{"formula": "Zn2GeO4", "sg": "Imma, orthorhombic", "xc": "PBEsol", "lowest q = 0 optical phonon frequency ν_opt (minus sign if imaginary) [cm^-1]": 90.29}
{"formula": "Al6P5As", "sg": "C222", "case": "+0.8% uniaxial strain along [010]", "xc": "r2SCAN", "lowest q = 0 optical phonon frequency ν_opt (minus sign if imaginary) [cm^-1]": 121.9, "isotropic average of the lattice thermal conductivity tensor at 300 K [W/m·K]": 50.75, "orientation-averaged phonon thermal conductivity at 300 K for isotopically pure material [W/m·K]": 50.75}
{"formula": "Au9InSb2", "sg": "P-3m1, trigonal", "xc": "MACE-MPA-0 (machine-learned potential)", "lowest q = 0 optical phonon frequency ν_opt (minus sign if imaginary) [cm^-1]": 17.56}
{"formula": "FeP", "sg": "I4_1md, tetragonal", "xc": "r2SCAN", "remark": "doubtful", "lowest q = 0 optical phonon frequency ν_opt (minus sign if imaginary) [cm^-1]": 136.1}
{"formula": "LuInTa2O8", "sg": "Cm", "xc": "SevenNet-0 (machine-learned potential)", "lowest q = 0 optical phonon frequency ν_opt (minus sign if imaginary) [cm^-1]": 53.26}
{"formula": "ordered In0.375Ga0.625P", "sg": "R3m, rhombohedral", "xc": "PBEsol", "lowest q = 0 optical phonon frequency ν_opt (minus sign if imaginary) [cm^-1]": 32.90, "isotropic average of the lattice thermal conductivity tensor at 300 K [W/m·K]": 31.86, "phonon thermal conductivity perpendicular to the c-axis at 300 K [W/m·K]": 36.51, "κL along the c axis at 300 K [W/m·K]": 22.55, "orientation-averaged phonon thermal conductivity at 300 K for isotopically pure material [W/m·K]": 32.97}
{"formula": "ZnIn2GeO6", "sg": "P-3m1", "xc": "rVV10", "lowest q = 0 optical phonon frequency ν_opt (minus sign if imaginary) [cm^-1]": 14.57}
{"formula": "Nb2CuCS2", "sg": "P3m1, trigonal", "case": "under an applied pressure of 7.5 GPa", "xc": "r2SCAN", "lowest q = 0 optical phonon frequency ν_opt (minus sign if imaginary) [cm^-1]": 99.87}
{"formula": "Hf2ZnN", "sg": "R-3m, rhombohedral", "xc": "PBEsol", "lowest q = 0 optical phonon frequency ν_opt (minus sign if imaginary) [cm^-1]": 115.8}
{"formula": "MoPtAl2", "sg": "P4/mmm", "case": "-3% biaxial strain in the (001) plane, other dimensions held", "xc": "rev-vdW-DF2", "lowest q = 0 optical phonon frequency ν_opt (minus sign if imaginary) [cm^-1]": 126.1}
{"formula": "V6Pd2CuAu", "sg": "Amm2, orthorhombic", "case": "-3% strain applied along the [001] axis", "xc": "r2SCAN", "lowest q = 0 optical phonon frequency ν_opt (minus sign if imaginary) [cm^-1]": 63.17}
{"formula": "BeHgZn2Te4", "sg": "P-4m2, tetragonal", "xc": "PBEsol", "lowest q = 0 optical phonon frequency ν_opt (minus sign if imaginary) [cm^-1]": 24.37}